[PET-MAD-S 1.6 (machine-learned potential)] SrCa2Au (P4mm), (110) surface, 8.0 Å film: surface energy σ = 0.54 J/m2
[DFT-HSE06] Au9Sn (C2/m, No. 12), (010) face, 6.2 Å film (remark: doubtful: it includes the strain energy of another functional's geometry): surface energy σ = 0.87 J/m2
[DFT-HSE06] V5Ir4Pt (P4/mmm), (101) surface, 10.7 Å film (remark: doubtful: it includes the strain energy of another functional's geometry): surface energy σ = 2.67 J/m2
[DFT-PBEsol] FePd3Ti4 (P4/mmm, No. 123), (110) face, 10.0 Å film: surface energy σ = 2.08 J/m2
[DFT-PBEsol] AgF2 (I4/mcm, No. 140), (101) face, 3.7 Å film: surface energy σ = 0.21 J/m2
[SCAN+rVV10] AgAu3Sc2 (P4mm, No. 99), (110) face, 12.4 Å film (remark: doubtful: it includes the strain energy of another functional's geometry): surface energy σ = 1.42 J/m2
[DFT-HSE06] Os2U (P63/mmc, No. 194), (10-10) face, 14.0 Å film (remark: doubtful: it includes the strain energy of another functional's geometry): surface energy σ = 2.68 J/m2
[MACE-MPA-0 (machine-learned potential)] HgSe2Zn (Pna21, No. 33), (100) face, 7.2 Å film: surface energy σ = 0.18 J/m2
[DFT-PBEsol] FeIr2Pd (R3m, No. 160), (11-20) face, 4.0 Å film: surface energy σ = 2.79 J/m2
[DFT-PBEsol] C4Hf5N (C2/m, No. 12), (100) face, 9.4 Å film: surface energy σ = 4.35 J/m2
[PET-OMat-S (machine-learned potential)] Ir2Nb (I41/amd, No. 141), (001) face, 6.0 Å film: surface energy σ = 2.82 J/m2
[vdW-DF3-opt1] AlCa6Ga (I4/mmm, No. 139), (100) face, 5.2 Å film (remark: doubtful: it includes the strain energy of another functional's geometry): surface energy σ = 0.64 J/m2
[DFT-PBEsol] CaMg5Ga2 (Immm), (100) surface, 10.1 Å film: surface energy σ = 0.82 J/m2
[r2SCAN+D3(BJ)-ATM] AlAu5Mg4 (P4/mmm, No. 123), (110) face, 9.2 Å film (remark: doubtful: it includes the strain energy of another functional's geometry): surface energy σ = 1.04 J/m2
[mBEEF] MgNi2Al (Fm-3m), (110) surface, 6.2 Å film (remark: doubtful: it includes the strain energy of another functional's geometry): surface energy σ = 1.57 J/m2
[DFT-r2SCAN] Ag9Cu (C2/m), (110) surface, 11.2 Å film: surface energy σ = 1.11 J/m2